DFT results

Within r2SCANh, SrSmCoO4 (space group I4mm) (remark: 4f levels left out) is found to have a calculated least direct gap of 2.47 eV and a calculated band gap with spin-orbit coupling of 2.08 eV. Mg2Ge3O8 (space group P4332, no. 212) was studied in HSE06, where its calculated least direct gap equals 5.40 eV and its calculated band gap with spin-orbit coupling equals 5.35 eV. Within HSE06, M-type holmium tantalate (remark: 4f levels left out) is found to have a calculated least direct gap of 5.91 eV. Within HSE06, Sc2GeTe4 (space group C2/m, no. 12) is found to have a calculated least direct gap of 1.27 eV.